Calculated properties

La5Pt2Si2 in Cmce; r²SCAN; main component Vzz of the EFG tensor at Si 3.07 ×10²¹ V/m²; quadrupole asymmetry parameter for silicon 0.30